bismuth at the Σ11 (332)[1-10] symmetric tilt boundary of body-centered cubic Mo, substituting for Mo 0.7 Å from the boundary plane, one solute atom per 0.93 nm² by r²SCAN (remark: this method missed its lab check) → energy of the segregated solute minus that of the solute on a substitutional site in bulk Mo -0.72 eV